First-principles data

the reaction Rh(CH2CHCHCH2)(Cp)* → Rh(cyclo[CCHCHCHCH])(CH2CHCHCH2)* + H* on Rh(211) precovered with 7.3 CO per nm², 1.78 nm² cell by optB88-vdW//rev-vdW-DF2 (remark: the same calculation in rev-vdW-DF2 missed its lab check on clean surfaces' barriers; it binds differently on the clean surface) → energy of the transition state less that on the clean surface, both relative to the gas 1.40 eV
surface reaction Ru(dmpd)2* -> Ru(CH3C(CH)CHC(CH2)CH3)(dmpd)* + H* over the (0001) facet of Ru precovered with 7.5 NH per nm², 1.59 nm² cell, dmpd: 2,4-dimethylpentadienyl by RPBE//rev-vdW-DF2 (remark: the layer has a lower arrangement that the search missed; it binds differently on the clean surface) → energy of the transition state less that on the clean surface, both relative to the gas 2.00 eV